| formula | symmetry | method | remark | net moment [μB/atom] |
|---|---|---|---|---|
| CaYPt2 | Cmcm, orthorhombic | r2SCAN | - | 0.00 |
| Li13Mn17O40 | P-1, triclinic | r2SCAN+U | the magnetic order is undecided | 0.54 |
| ZrSnGe | I41/amd, tetragonal | r2SCAN | - | 0.00 |
| Pr2B4O8ICl | P1 | r2SCAN+rVV10 | 4f moments left out | 0.00 |